DFT (PBEsol) gives the (001) ordered Ta0.25Nb0.75O2 surface (#71) (3.5 Å film) a work function Φ of 5.47 eV. r²SCAN+D3(BJ) predicts that a neutral Ru vacancy in Ti3RuCu2 (P4/mmm) (24-atom cell) (remark: doubtful) has a total spin magnetic moment of the cell of 7.305 μB. r2SCAN meta-GGA predicts that the (001) Ti3B3N surface (#63) (6.0 Å film) has a γ_surf of 3.38 J/m². DFT-LDA gives the (111) surface of YGa3 (Pm-3m) (9.7 Å film) a near-Fermi-level density of states (DOS, window half-width ≈ 0.2 eV) of 0.427 states/eV per atom. DFT-LDA gives ordered K0.5Li0.5CuCl2 (#23) a computed band gap E_g of 2.01 eV. SevenNet-l3i5 (machine-learned potential) predicts that CaAgBi (Pnma) has a max. Γ phonon freq. (computed cell) of 141.2 cm^-1. PET-OMAD-S (machine-learned potential) predicts that the Sr(Na) defect in NaHf2N3 (#164) (1 in 4) has a ΔE_sub of -1.35 eV. r2SCAN meta-GGA predicts that the neutral V(Hf) defect in HfZrRuRh (#216) (32-atom cell) has an average outward movement of the atoms coordinating the defect site of 0.089 Å and a maximum displacement of a host atom from its unrelaxed position of 0.138 Å. r2SCAN meta-GGA predicts that the (001) surface of Hf2V2C3 (C2/m) (14.9 Å film) has a net magnetic moment μ of 0.16 μB per atom. DFT (PBEsol) gives the Na(Zr) defect in ZrIr5P (#123) (1 in 4) a ΔE_sub of 6.10 eV. r2SCAN meta-GGA gives ordered InP0.4As0.6 (#119) a formation energy of -0.38 eV atom⁻¹. DFT-LDA gives the (100) CaPtPdGa2 surface (#129) (8.2 Å film) a near-Fermi-level density of states (DOS, window half-width ≈ 0.2 eV) of 0.457 states/eV per atom. HSE06 hybrid DFT gives the neutral H(i) defect in Y2Rh5P2 (#123) (36-atom cell) a near-Fermi-level density of states (DOS, window half-width ≈ 0.4 eV) of 0.298 states/eV per atom. PET-OMat-S (machine-learned potential) predicts that the neutral V(Pu) defect in AuCu3-type PuAl3 (32-atom cell, Pu-rich) (remark: not the ground state) has a ΔE_f of 2.47 eV. r2SCAN meta-GGA gives the neutral V(H) defect in Cs2NaMnH6 (#164) (30-atom cell, from the pure elements) a ΔE_f of 0.58 eV. PET-OMat-S (machine-learned potential) predicts that Fe4Co4Si3Ge (Pm) has a formation energy of -0.33 eV atom⁻¹. DFT (PBEsol) predicts that the neutral V(Ag) defect in Au3Ag (#65) (32-atom cell) has a near-Fermi-level density of states (DOS, window half-width ≈ 0.4 eV) of 0.280 states/eV per atom. MACE-MPA-0 (machine-learned potential) predicts that Na2Te2AsPO10 (#1) has a formation energy of -1.74 eV atom⁻¹. DFT (PBEsol) predicts that Nb2Si2BiSb (P4mm) has a near-Fermi-level density of states (DOS, window half-width ≈ 0.4 eV) of 0.263 states/eV per atom and an alloy formation enthalpy from the P4/nmm parent compounds NbSiSb and NbSiBi of 7.498 meV per atom. HSE06 hybrid DFT predicts that Sr substituting for Ba in Ba2Ag3GaAl4 (C222) (1 in 6) has a near-Fermi-level density of states (DOS, window half-width ≈ 0.4 eV) of 0.444 states/eV per atom. mBEEF predicts that the (110) surface of Pb4SnS5 (C2/m) (7.8 Å film) has an ionisation energy of 5.13 eV. r²SCAN+D3(BJ)-ATM predicts that the neutral v(O) defect (next to 2 Hf and 1 V) in Hf2TiVO8 (#47) (36-atom cell, from the pure elements) has a ΔE_f of 5.34 eV. HSE12 gives Cu2HgGeTe3S (#8) (remark: doubtful: it includes the strain energy of another functional's geometry) an alloy formation enthalpy from the I-42m parent compounds Cu2HgGeS4 and Cu2HgGeTe4 of 21.16 meV per atom. r²SCAN+SOC predicts that a neutral Mo-on-Al antisite (next to 7 Mo and 5 Nb) in Nb5Mo7Pt2Al2 (Pm) (32-atom cell) has a near-Fermi-level density of states (DOS, window half-width ≈ 0.4 eV) of 0.828 states/eV per atom. r2SCAN meta-GGA predicts that W5Cr (#12) has a cell volume per atom of 15.3 Å^3/atom. r2SCAN meta-GGA gives the In(Sb) defect (site 1 of 2) in Y6Bi2Sb3Te (#2) (1 in 9) a near-Fermi-level density of states (DOS, window half-width ≈ 0.4 eV) of 0.213 states/eV per atom. HSE06 hybrid DFT gives the (010) LaZn2GaGe surface (#44) (6.4 Å film) a work function Φ of 4.03 eV. PET-OMAD-S (machine-learned potential) gives CdZn2STe2 (#44) (remark: without LO-TO splitting) a top zone-centre optical mode of 254 cm^-1. HSE06 hybrid DFT gives ZrRhCuSi2 (I-4m2) a near-Fermi-level density of states (DOS, window half-width ≈ 0.2 eV) of 0.347 states/eV per atom. HSE06 hybrid DFT gives the (11-20) surface of CaAg2Se2 (P-3m1) (6.4 Å film) an ionisation energy of 5.23 eV. HSE06 hybrid DFT predicts that the Si(Sb) defect in Rb3Na2AuSb2 (#166) (1 in 8) (remark: doubtful) has a computed largest gap near E_F of 0.547 eV and a computed electronic gap between occupied and empty levels of 0.547 eV. HSE06 hybrid DFT gives Ca3Ag2 (#127) a computed band gap E_g of 0.00 eV.